Calculated properties

* C15 HfMo2: r²SCAN temperature coefficient of resistance (TCR) at room temperature 0.37 % per K, electrical resistivity at 77 K 1.6 μΩ·cm, resistivity of a 8 nm nanowire along the most favorable of the three axes at room temperature 28 μΩ·cm, current-weighted electron mean free path at room temperature 11 nm, Drude relaxation time at room temperature 15 fs, electronic thermal conductivity from the Wiedemann–Franz law at room temperature 60 W/(m·K)
* Sc2Se (#63): r²SCAN temperature coefficient of resistance (TCR) at room temperature 0.37 % per K, electrical resistivity at 77 K 8.6 μΩ·cm, resistivity of a 8 nm nanowire along the most favorable of the three axes at room temperature 48 μΩ·cm, current-weighted electron mean free path at room temperature 4.2 nm, Drude relaxation time at room temperature 14 fs, electronic thermal conductivity from the Wiedemann–Franz law at room temperature 12 W/(m·K)